Computed values

monoclinic RuCa2Ge2 in C2/m, no. 12 by r2SCAN+rVV10 => width of the spectral range with hyperbolic behavior 0.00 eV, C* 3, L* value 71, a* 2, b* component in CIE L*a*b* color space -2, smallest principal plasma frequency ħω_p 1.97 eV
tetragonal Mo4Nb5Ti2 in I4/mmm, no. 139 by r2SCAN => width of the spectral range with hyperbolic behavior 0.00 eV, C* 2, L* value 81, a* 1, b* component in CIE L*a*b* color space 1, smallest principal plasma frequency ħω_p 4.19 eV
ThSi2-type YSi2 in I41/amd by r2SCAN => width of the spectral range with hyperbolic behavior 0.00 eV, C* 7, L* value 84, a* -1, b* component in CIE L*a*b* color space 7, smallest principal plasma frequency ħω_p 5.32 eV
cubic Cu2Ca in Fd-3m, no. 227 by r2SCAN => width of the spectral range with hyperbolic behavior 0.00 eV, C* 13, L* value 84, a* 2, b* component in CIE L*a*b* color space 13, smallest principal plasma frequency ħω_p 4.43 eV
Ti4NiBi2 in I4/mcm by r2SCAN+rVV10 => width of the spectral range with hyperbolic behavior 0.00 eV, C* 3, L* value 77, a* 1, b* component in CIE L*a*b* color space 3, smallest principal plasma frequency ħω_p 0.95 eV
tetragonal Zr3As in P4_2/n, no. 86 by r2SCAN => width of the spectral range with hyperbolic behavior 0.00 eV, C* 5, L* value 78, a* 1, b* component in CIE L*a*b* color space 5, smallest principal plasma frequency ħω_p 1.39 eV
tetragonal SnNi2Ti2 in P4_2/mnm, no. 136 by r2SCAN+rVV10 => width of the spectral range with hyperbolic behavior 0.00 eV, C* 3, L* value 80.2, a* 1, b* component in CIE L*a*b* color space 3, smallest principal plasma frequency ħω_p 1.85 eV
orthorhombic Ca3LiSb in Cmcm, no. 63 by r2SCAN => width of the spectral range with hyperbolic behavior 0.00 eV, C* 13, L* value 68.5, a* 8, b* component in CIE L*a*b* color space 10, smallest principal plasma frequency ħω_p 2.22 eV
orthorhombic Sc4AsTe3 in Cmmm, no. 65 by r2SCAN+rVV10 => width of the spectral range with hyperbolic behavior 0.00 eV, C* 2, L* value 60, a* -1, b* component in CIE L*a*b* color space 2, smallest principal plasma frequency ħω_p 2.60 eV
TaMoN in P4/nmm by r2SCAN => width of the spectral range with hyperbolic behavior 0.44 eV, C* 10, L* value 79.2, a* 2, b* component in CIE L*a*b* color space 10, smallest principal plasma frequency ħω_p 2.05 eV
hexagonal Co3U2Ge in P6_3/mmc, no. 194 by r2SCAN => width of the spectral range with hyperbolic behavior 0.00 eV, C* 3, L* value 82, a* 1, b* component in CIE L*a*b* color space 3, smallest principal plasma frequency ħω_p 2.09 eV
monoclinic Zr3Y2Si4 in P2_1/c, no. 14 by r2SCAN => width of the spectral range with hyperbolic behavior 0.00 eV, C* 3, L* value 72, a* 1, b* component in CIE L*a*b* color space 3, smallest principal plasma frequency ħω_p 2.10 eV
orthorhombic OsTi5 in Cmmm, no. 65 by r2SCAN => width of the spectral range with hyperbolic behavior 0.00 eV, C* 2, L* value 78, a* 1, b* component in CIE L*a*b* color space -2, smallest principal plasma frequency ħω_p 2.97 eV
PdSe2 in C2/c by r2SCAN+rVV10 => width of the spectral range with hyperbolic behavior 0.00 eV, C* 3, L* value 79, a* 0.00, b* component in CIE L*a*b* color space -3, solar absorptivity of a planar surface 46 %
orthorhombic Ga3CuSc2 in Pmm2, no. 25 by r2SCAN => width of the spectral range with hyperbolic behavior 0.00 eV, C* 6, L* value 76.3, a* 1, b* component in CIE L*a*b* color space 6, smallest principal plasma frequency ħω_p 3.90 eV
orthorhombic SnHgS in Cmme, no. 67 by r2SCAN+rVV10 => width of the spectral range with hyperbolic behavior 0.02 eV, C* 4, L* value 75, a* -1, b* component in CIE L*a*b* color space -4, smallest principal plasma frequency ħω_p 3.12 eV
HfTeS in P3m1 by r2SCAN+rVV10 => width of the spectral range with hyperbolic behavior 0.00 eV, C* 23, L* value 73, a* 2, b* component in CIE L*a*b* color space 23, solar absorptivity of a planar surface 59 %
orthorhombic Hf2Sb3Te in Pnnm, no. 58 by r2SCAN+rVV10 => width of the spectral range with hyperbolic behavior 0.00 eV, C* 1, L* value 76, a* 0.00, b* component in CIE L*a*b* color space 1, smallest principal plasma frequency ħω_p 1.76 eV
rhombohedral Hf4CO in R-3m, no. 166 by r2SCAN+rVV10 => width of the spectral range with hyperbolic behavior 0.00 eV, C* 2, L* value 74, a* 1, b* component in CIE L*a*b* color space 2, smallest principal plasma frequency ħω_p 3.48 eV
hexagonal SnHf2 in P6_3/mmc, no. 194 by r2SCAN+rVV10 => width of the spectral range with hyperbolic behavior 0.00 eV, C* 4, L* value 77, a* 1, b* component in CIE L*a*b* color space 4, smallest principal plasma frequency ħω_p 2.10 eV
monoclinic VCr2Te4 in C2/m, no. 12 by r2SCAN+rVV10 => width of the spectral range with hyperbolic behavior 0.00 eV, C* 4, L* value 65, a* 3, b* component in CIE L*a*b* color space -3, smallest principal plasma frequency ħω_p 1.29 eV
CaLaPt2P2 in P-3m1 by r2SCAN => width of the spectral range with hyperbolic behavior 0.28 eV, C* 7, L* value 66, a* 4, b* component in CIE L*a*b* color space 6, smallest principal plasma frequency ħω_p 0.81 eV
Zr5Zn4 in I4/mmm by r2SCAN => width of the spectral range with hyperbolic behavior 0.00 eV, C* 1, L* value 80.1, a* -1, b* component in CIE L*a*b* color space 1, smallest principal plasma frequency ħω_p 1.48 eV
tetragonal Pd8Mg in I4/mmm, no. 139 by r2SCAN => width of the spectral range with hyperbolic behavior 0.00 eV, C* 4, L* value 86, a* 0.00, b* component in CIE L*a*b* color space 4, smallest principal plasma frequency ħω_p 5.46 eV